## polar orthorhombic (Pca21) HfO2 with S on 6.25% of the anion sites, stress-free, Hf32O60S4 cell
r²SCAN+rVV10 results
mean Z* of Hf: 5.22 e
mean Z* of O: -2.65 e
mean Z* of S: -1.95 e